calcite-type GaBO3 [R-3c], (10-10) plane strained biaxially by +3%, remaining dimensions unchanged by r2SCAN meta-GGA -> strain energy per atom 21.30 meV atom⁻¹, mean in-plane stress σ∥ (positive = tensile) 12.18 GPa
ζ′-SnAu5 by PET-MAD-S 1.6 (machine-learned potential) -> Hill-averaged shear modulus GH 17.29 GPa, Hill-averaged Young's modulus 49.26 GPa, elastic stiffness coefficient c11 128.1 GPa, elastic stiffness coefficient c12 99.95 GPa, elastic stiffness coefficient c13 96.62 GPa, elastic stiffness coefficient c33 141.0 GPa; vs experiment: Young's modulus = 62 GPa (resonance)
SmLa [R-3m], -0.75% uniaxial strain along [1-100] by PET-OMat-S (machine-learned potential) -> strain energy per atom 0.207 meV atom⁻¹, uniaxial normal stress (compression negative) -0.257 GPa
SnO2 [P42/nmc] by SCAN -> calculated Eg^dir 1.728 eV; vs experiment: SnO2 (rutile, P42/mnm): band gap = 3.54 eV (298 K, direct)